We ran r2SCAN+U shifted to the HSE06 gap on Bi2MoSbO8 [Cmmm] and found that its zero-frequency electronic refractive index is 2.49, its high-frequency dielectric constant is 6.20, its refractive index at 589 nm is 2.79, its long-wavelength birefringence is 0.420, its optical birefringence at 589 nm is 0.595 and its threshold energy for direct absorption of 1 per micrometer is 2.30 eV. We ran r2SCAN+U shifted to the HSE06 gap on CaNi$_2$O$_4$ [Pbcm] and found that its zero-frequency electronic refractive index is 2.72, its high-frequency dielectric constant is 7.37, its refractive index at 589 nm is 3.31, its long-wavelength birefringence is 0.142, its optical birefringence at 589 nm is 0.845 and its threshold energy for direct absorption of 1 per micrometer is 1.77 eV.